DFT results

α-Ga2O3 (space group R-3c), (10-11) surface, 8.4 Å film by DFT (PBE) → electron affinity 5.56 eV; vs experiment: Ga2O3 (C2/m): electron affinity = 4 eV (approximate)
Ta3NbSi4C8 (space group I-4m2), neutral Si vacancy, 32-atom cell by DFT (PBEsol) → mean outward shift of the defect site's first shell of neighbours 0.228 Å, largest shift of a host atom 0.255 Å
GeSi3C3Sn (space group #156), neutral Si vacancy (next to 3 C), 32-atom cell, μi = μi(pure element) by DFT (PBEsol) (remark: doubtful) → formation energy -1.13 eV
In2AlPAs2(11-20) (space group #156), 8.4 Å thin film by HSEsol → calculated band gap 1.86 eV
KPb2 (space group Fd-3m), neutral Pb interstitial, 24-atom cell, K-rich by SCAN (remark: doubtful: it includes the strain energy of another functional's geometry) → formation energy 1.66 eV
HfSn2N4 (space group #11) by SCAN (remark: doubtful) → hole mass (harmonic mean over directions) 1.625 m_e
NbSi2 (space group #151), Ta-on-Nb substitution, substitution level 1/9 by r2SCAN meta-GGA → lattice constant a 4.791 Å, lattice constant c 6.576 Å, mean distance from the doped site to its 10 nearest neighbours 2.706 Å, change in volume per atom -0.083 %
ordered In1.5Ga0.5O3 (space group #146), Ge-on-Ga substitution, substitution level 1/4 by MACE-MPA-0+D3(BJ) (machine-learned potential) → substitution energy 0.77 eV
ordered GaTe0.5Se0.25S0.25 (space group #156), neutral H at an interstitial site, 32-atom host supercell by PBE+D3 → calculated widest gap near the Fermi level 0.443 eV, calculated gap between filled and empty levels 0.000 eV
Ag2S(100) (space group #63), 9.2 Å thin film by DFT-LDA → ionization energy 5.99 eV
ordered AgAl0.5Ga0.5AsI(100) (space group #5), 9.2 Å thin film by r2SCAN meta-GGA (remark: doubtful: it includes the strain energy of another functional's geometry) → surface energy 0.51 J/m²
MnB2 (space group P6/mmm), Hf substituting for Mn, 1 in 8 by DFT (PBEsol) → substitution energy -0.89 eV